{"compound": "Ga1 N1", "system": "Co at the Ga position, charge +1, spin 5/2, about C3v symmetry, nucleus: Ga with 4 N at 1.94 to 1.96 Å, 5.2 Å from the atom with the most spin", "method": "PBEsol on HSE06 geometries", "CQ(⁶⁹Ga) [MHz]": 4.75, "spin-up minus spin-down electron count in the atom's Voronoi cell [electrons]": -0.001}